Computed values

| compound | space group | system | method | remark | E_vac − EF [eV] |
|---|---|---|---|---|---|
| MoS2 | - | point defect I_S in a sheet, 12.5% I doping | SCAN | doubtful | 4.7 |
| KMnS2 | C2/c | (001) surface, 9.7 Å slab | PBE | doubtful | 4.5 |
| K2PdF4 | I4/mmm | (001) surface, 19.2 Å slab | revPBE | - | 3.1 |
| LiAl3 | - | thin (111)-oriented layer, thickness ~12 Å, In replacing the outermost Al atoms | revPBE | - | 3.7 |
| NbWS3Se | - | 2D sheet | PBE | - | 5.9 |
| Ru2PtNi | Cm | (010) surface, 8.0 Å film | PBEsol | - | 4.8 |
| Ta2NbTe6 | C2/m | (010) surface, 3.6 Å film | r2SCAN | - | 4.9 |
| NbReSi | P-62m | (10-10) surface, 17.9 Å film | PBEsol | - | 4.5 |